Compound & Space group & Functional & Remark & Highest Γ-point phonon frequency [cm^-1] \\
\hline
ZnSnP4O12 & C2/c & DFT-r2SCAN & has imaginary modes; without LO-TO splitting & 1306 \\